Calculated properties

We ran LDA on monoclinic CsK4H5 (cesium potassium hydride) (C2/m, No. 12) and found that its mean electron mass is 0.54 m_e. When tetragonal MgCdZn2Te4 (magnesium cadmium zinc telluride) (I-42m, No. 121) is calculated with PBEsol, the mean electron mass is 0.10 m_e. When rhombohedral CsIBr2 (R-3m, No. 166) is calculated with HSEsol, the mean electron mass is 0.67 m_e. When cubic Ba2RhVO6 (barium rhodium vanadium oxide) (Fm-3m, No. 225) is calculated with r2SCAN (remark: doubtful), the mean electron mass is 0.33 m_e. When Ba3OSe2 (P-3m1) is calculated with r2SCAN, the mean electron mass is 0.45 m_e. We ran LDA on monoclinic In2ZnTe2Se2 (C2, No. 5) and found that its mean electron mass is 0.09 m_e. We ran r²SCAN-L on TiAuGa (F-43m) and found that its mean electron mass is 0.79 m_e. We ran PBEsol on orthorhombic ZnGa2O4 (zinc gallium oxide) (Imma, No. 74) and found that its mean electron mass is 0.22 m_e. When monoclinic Fr2Ag3Cl5 (francium silver chloride) (C2/m, No. 12) is calculated with r²SCAN+SOC, the mean electron mass is 0.38 m_e. We ran HLE17 on orthorhombic MgYGaO4 (magnesium yttrium gallium oxide) (Imma, No. 74) and found that its mean electron mass is 0.39 m_e. When tetragonal CaZn4S5 (calcium zinc sulfide) (I-4m2, No. 119) is calculated with PBEsol, the mean electron mass is 0.20 m_e. When Li4OBrI (I4mm) is calculated with MGGAC, the mean electron mass is 0.95 m_e.